First-principles data

α-AlF3(01-12), six-coordinated site, reaction AlI3* → Al vacancy + AlI3(g) at a top Al atom (originally bonded to 6 F), periodic surface cell, 1.92 nm² in area by rev-vdW-DF2//r2SCAN+rVV10 (remark: not checked against measurements; a state may be metastable) → E_des of the etch product 2.29 eV
ScF3(100) at its fivefold site, reaction Sc(NH2)3* → Sc vacancy + Sc(NH2)3(g) at a top Sc atom (originally bonded to 5 F), periodic surface cell, 1.62 nm² in area by r2SCAN+rVV10 (remark: not checked against measurements; a state may be metastable; includes a rearrangement of the surface; the vacancy's form may be peculiar to r2SCAN+rVV10) → E_des of the etch product 5.82 eV
F-covered monoclinic ZrO2(-111), 18.0 F atoms/nm², reaction Zr(NMe2)3* + F* → Zr vacancy + ZrF(NMe2)3(g) at a top Zr atom (originally bonded to 6 F; already out on the surface, 6.4 Å from its lattice site), rebuilt surface geometry, in-plane cell area 1.33 nm² by RPBE//r2SCAN+rVV10 (remark: not checked against measurements; the last uptake includes an O atom's return to its site; the surface has many rebuilt forms, and lower ones may exist; the surface is metastable, as it has a lower form) → E_des of the etch product 0.66 eV
LaF3(0001) surface, reaction La(OiPr)3* → La vacancy + La(OiPr)3(g) at a top La atom (originally bonded to 9 F), periodic surface cell, 1.33 nm² in area by RPBE//r2SCAN+rVV10 (remark: not checked against measurements) → E_des of the etch product 1.83 eV
fluorinated bixbyite Y2O3(111) with 3.1 F/nm², reaction Y(HCOO)2* + F* → Y vacancy + YF(HCOO)2(g) at a top Y atom (originally bonded to 3 O and 3 F), periodic surface cell, 1.94 nm² in area by RPBE//r2SCAN+rVV10 (remark: not checked against measurements; a state may be metastable) → E_des of the etch product 4.72 eV
LaCl3(10-10) surface, reaction La(Me2amd)3* → La vacancy + La(Me2amd)3(g) (Me2amd = N,N'-dimethylacetamidinate) at a top La atom (originally bonded to 8 Cl), periodic surface cell, 1.96 nm² in area by RPBE//r2SCAN+rVV10 (remark: not checked against measurements; a state may be metastable) → E_des of the etch product -0.25 eV
β-ZrF4(100) surface, reaction Zr(DME)* + 4 F* → Zr vacancy + ZrF4(DME)(g) (DME = 1,2-dimethoxyethane) at a top Zr atom (originally bonded to 6 F), periodic surface cell, 1.54 nm² in area by r2SCAN+rVV10 (remark: not checked against measurements) → E_des of the etch product 3.86 eV